{"compound": "outward diffusion of H at the TiN(100) surface", "system": "1.4 H/nm², most stable site at 2.15–4.3 Å depth → most stable site at depth ≤ 2.15 Å", "method": "BEEF-vdW on rescaled rev-vdW-DF2 geometries", "remark": "not checked against measurements", "overall energy barrier without zero-point correction [eV]": 0.64}